Simulation summary

[r2SCAN+rVV10] rhombohedral SnAs3 (#166), (0001) facet: surface energy per unit area = 0.3 J/m²
[r2SCAN] cubic TlZnF3 (#221): total magnetic moment per atom = 0.0 Bohr magnetons per atom
[r2SCAN] Nb2Co3Ge (P63/mmc), (0001) surface: surface energy per unit area = 2.3 J/m²
[r2SCAN] AcAu3Ge (I4mm): atomic volume = 23 A^3/atom